Simulation summary

Calculations on Cu2MgSiSe2S2 (C2) with r2SCAN meta-GGA yield a slope of ω(P) for the highest-energy phonon of 7.9 cm-1/GPa, a Grüneisen parameter γ$_{i}$ of the highest-wavenumber mode of 1.19, a minimum Grüneisen coefficient of vibrational modes with wavenumbers of at least 50 cm-1 of -1.4 and a B of 73 GPa.
With r2SCAN meta-GGA, we obtain for gamma-SrRh$_{2}$As$_{2}$ a slope of ω(P) for the highest-energy phonon of 3.5 cm-1/GPa, a Grüneisen parameter γ$_{i}$ of the highest-wavenumber mode of 1.17, a minimum Grüneisen coefficient of vibrational modes with wavenumbers of at least 50 cm-1 of 0.65 and a B of 82 GPa.
Calculations on ZrS3 (P21/m) with r²SCAN+rVV10 yield a slope of ω(P) for the highest-energy phonon of -0.2 cm-1/GPa, a Grüneisen parameter γ$_{i}$ of the highest-wavenumber mode of -0.01, a minimum Grüneisen coefficient of vibrational modes with wavenumbers of at least 50 cm-1 of -0.05 and a B of 38 GPa.
Calculations on Ca$_{5}$Sb$_{3}$ (P6$_{3}$/mcm, No. 193) with r²SCAN+rVV10 yield a slope of ω(P) for the highest-energy phonon of 8.0 cm-1/GPa, a Grüneisen parameter γ$_{i}$ of the highest-wavenumber mode of 1.23, a minimum Grüneisen coefficient of vibrational modes with wavenumbers of at least 50 cm-1 of 0.5 and a B of 39 GPa.
Calculations on Ti3Cu3O (Fd-3m) with r2SCAN meta-GGA yield a slope of ω(P) for the highest-energy phonon of 5.2 cm-1/GPa, a Grüneisen parameter γ$_{i}$ of the highest-wavenumber mode of 1.73, a minimum Grüneisen coefficient of vibrational modes with wavenumbers of at least 50 cm-1 of -0.09 and a B of 168 GPa.
With r2SCAN meta-GGA, we obtain for TmPdSn (P-62m) a slope of ω(P) for the highest-energy phonon of 3.6 cm-1/GPa, a Grüneisen parameter γ$_{i}$ of the highest-wavenumber mode of 2.04, a minimum Grüneisen coefficient of vibrational modes with wavenumbers of at least 50 cm-1 of 1.5 and a B of 107 GPa.
Calculations on La$_{2}$CrO$_{6}$ (C2/c, No. 15) with r2SCAN meta-GGA yield a slope of ω(P) for the highest-energy phonon of 3.1 cm-1/GPa, a Grüneisen parameter γ$_{i}$ of the highest-wavenumber mode of 0.36, a minimum Grüneisen coefficient of vibrational modes with wavenumbers of at least 50 cm-1 of 0.09 and a B of 109 GPa.
Calculations on MoFe$_{2}$B$_{4}$ (Immm, No. 71) with r2SCAN meta-GGA yield a slope of ω(P) for the highest-energy phonon of 3.6 cm-1/GPa, a Grüneisen parameter γ$_{i}$ of the highest-wavenumber mode of 1.13, a minimum Grüneisen coefficient of vibrational modes with wavenumbers of at least 50 cm-1 of 1.13 and a B of 260 GPa.
Calculations on YGe (Pnma, No. 62) with r2SCAN meta-GGA yield a slope of ω(P) for the highest-energy phonon of 4.0 cm-1/GPa, a Grüneisen parameter γ$_{i}$ of the highest-wavenumber mode of 1.64, a minimum Grüneisen coefficient of vibrational modes with wavenumbers of at least 50 cm-1 of 0.9 and a B of 85 GPa.
With r²SCAN+U, we obtain for In$_{2}$VO$_{5}$ (Pna2$_{1}$, No. 33) a slope of ω(P) for the highest-energy phonon of 3.2 cm-1/GPa, a Grüneisen parameter γ$_{i}$ of the highest-wavenumber mode of 0.72, a minimum Grüneisen coefficient of vibrational modes with wavenumbers of at least 50 cm-1 of -0.4 and a B of 182 GPa.
With r2SCAN meta-GGA, we obtain for Na$_{3}$B$_{20}$ (Cmmm, No. 65) a slope of ω(P) for the highest-energy phonon of 12.6 cm-1/GPa, a Grüneisen parameter γ$_{i}$ of the highest-wavenumber mode of 1.48, a minimum Grüneisen coefficient of vibrational modes with wavenumbers of at least 50 cm-1 of -0.02 and a B of 149 GPa.
Calculations on Sc3SnO (Pm-3m) with r2SCAN meta-GGA yield a slope of ω(P) for the highest-energy phonon of 9.8 cm-1/GPa, a Grüneisen parameter γ$_{i}$ of the highest-wavenumber mode of 2.42, a minimum Grüneisen coefficient of vibrational modes with wavenumbers of at least 50 cm-1 of 0.73 and a B of 108 GPa.
Calculations on YWB$_{4}$ (Pbam, No. 55) with r2SCAN meta-GGA yield a slope of ω(P) for the highest-energy phonon of 5.5 cm-1/GPa, a Grüneisen parameter γ$_{i}$ of the highest-wavenumber mode of 1.44, a minimum Grüneisen coefficient of vibrational modes with wavenumbers of at least 50 cm-1 of 0.89 and a B of 228 GPa.
Calculations on Ba$_{2}$PO$_{3}$N (Pnma, No. 62) with r2SCAN meta-GGA yield a slope of ω(P) for the highest-energy phonon of 8.3 cm-1/GPa, a Grüneisen parameter γ$_{i}$ of the highest-wavenumber mode of 0.60, a minimum Grüneisen coefficient of vibrational modes with wavenumbers of at least 50 cm-1 of 0.2 and a B of 79 GPa.
When HfO2 (PbCl2 type, Pnma) is measured, the bulk modulus is 340 GPa. Calculations on HfO$_{2}$ (P4$_{2}$/nmc, No. 137) with r2SCAN meta-GGA yield a slope of ω(P) for the highest-energy phonon of 3.0 cm-1/GPa, a Grüneisen parameter γ$_{i}$ of the highest-wavenumber mode of 0.87, a minimum Grüneisen coefficient of vibrational modes with wavenumbers of at least 50 cm-1 of -1.48 and a B of 194 GPa.
Calculations on SrIr2Ge2 (I4/mmm) with r2SCAN meta-GGA yield a slope of ω(P) for the highest-energy phonon of 3.7 cm-1/GPa, a Grüneisen parameter γ$_{i}$ of the highest-wavenumber mode of 1.48, a minimum Grüneisen coefficient of vibrational modes with wavenumbers of at least 50 cm-1 of 0.94 and a B of 97 GPa.
Calculations on EuHgSn (P6$_{3}$mc, No. 186) with r2SCAN meta-GGA yield a slope of ω(P) for the highest-energy phonon of 4.8 cm-1/GPa, a Grüneisen parameter γ$_{i}$ of the highest-wavenumber mode of 1.70, a minimum Grüneisen coefficient of vibrational modes with wavenumbers of at least 50 cm-1 of 1.5 and a B of 45 GPa.
Calculations on CoTa2O6 (P42/mnm) with r²SCAN+U yield a slope of ω(P) for the highest-energy phonon of 4.4 cm-1/GPa, a Grüneisen parameter γ$_{i}$ of the highest-wavenumber mode of 1.01, a minimum Grüneisen coefficient of vibrational modes with wavenumbers of at least 50 cm-1 of -5.8 and a B of 206 GPa.
In the lab, PbO2 (Pbcn) shows a bulk modulus of 141 GPa (II). Calculations on α-PbO2 (Pbcn) with r2SCAN meta-GGA yield a slope of ω(P) for the highest-energy phonon of 7.4 cm-1/GPa, a Grüneisen parameter γ$_{i}$ of the highest-wavenumber mode of 1.45, a minimum Grüneisen coefficient of vibrational modes with wavenumbers of at least 50 cm-1 of -5.3 and a B of 122 GPa.
Calculations on Ti$_{5}$AlSb$_{2}$ (I4/mcm, No. 140) with r2SCAN meta-GGA yield a slope of ω(P) for the highest-energy phonon of 6.1 cm-1/GPa, a Grüneisen parameter γ$_{i}$ of the highest-wavenumber mode of 1.71, a minimum Grüneisen coefficient of vibrational modes with wavenumbers of at least 50 cm-1 of 1.0 and a B of 124 GPa.
Calculations on Y$_{3}$Ge$_{4}$ (Cmcm, No. 63) with r2SCAN meta-GGA yield a slope of ω(P) for the highest-energy phonon of 4.9 cm-1/GPa, a Grüneisen parameter γ$_{i}$ of the highest-wavenumber mode of 1.76, a minimum Grüneisen coefficient of vibrational modes with wavenumbers of at least 50 cm-1 of 0.8 and a B of 80 GPa.
With r2SCAN meta-GGA, we obtain for LuBiO3 (Pnma) a slope of ω(P) for the highest-energy phonon of 6.2 cm-1/GPa, a Grüneisen parameter γ$_{i}$ of the highest-wavenumber mode of 1.47, a minimum Grüneisen coefficient of vibrational modes with wavenumbers of at least 50 cm-1 of -0.34 and a B of 136 GPa.
Calculations on SrAu$_{2}$Ga$_{2}$ (P4/nmm, No. 129) with r2SCAN meta-GGA yield a slope of ω(P) for the highest-energy phonon of 6.2 cm-1/GPa, a Grüneisen parameter γ$_{i}$ of the highest-wavenumber mode of 2.61, a minimum Grüneisen coefficient of vibrational modes with wavenumbers of at least 50 cm-1 of 0.7 and a B of 77 GPa.
With r²SCAN+U, we obtain for CaV$_{4}$O$_{9}$ (P4/n, No. 85) a slope of ω(P) for the highest-energy phonon of -2.1 cm-1/GPa, a Grüneisen parameter γ$_{i}$ of the highest-wavenumber mode of -0.10, a minimum Grüneisen coefficient of vibrational modes with wavenumbers of at least 50 cm-1 of -0.1 and a B of 50 GPa.